When Ag2ZnSiTe4 in I-42m is calculated with DFT-PBEsol, the elastic constant C44 is 23.11 GPa, the highest zone-centre vibration of the computed cell is 338.6 cm⁻¹, the Poisson's ratio (Hill average) is 0.351, the longitudinal speed of sound in a polycrystal is 3.516 km/s, the transverse speed of sound in a polycrystal is 1.683 km/s and the elastic Debye temperature is 183.3 K. When Al5PAsSb3 in Imm2 (at 3 GPa) is calculated with DFT-PBEsol, the volume is 24.8 Å³ per atom. We ran BEEF-vdW on MoNb$_{7}$W$_{4}$ in I4/mmm and found that its volume is 17.2 Å³ per atom. When AgPS$_{3}$ in Immm is calculated with DFT-PBEsol, the electron effective mass is 0.52 electron masses. When ordered In$_{0.25}$Al$_{0.75}$Sb$_{0.25}$As$_{0.75}$ in P3m1 is calculated with DFT-HSE06, the formation energy is -0.43 eV per atom. We ran DFT-r2SCAN on Ac$_{2}$O$_{3}$ in P$\bar{3}$m1 (remark: without LO-TO splitting) and found that its highest zone-center phonon is 420 cm⁻¹. When NiRu$_{5}$ in P$\bar{6}$m2 is calculated with AM05, the volume is 12.8 Å³ per atom. When Sr$_{4}$Sb$_{2}$O in I4mm is calculated with PET-OMAD-S (machine-learned potential), the volume is 29.7 Å³ per atom.